First-principles data

LDA (VWN) predicts that orthorhombic NiGe (at 9 GPa) has a near-Fermi-level density of states (DOS, window half-width ≈ 0.2 eV) of 0.266 states/eV per atom.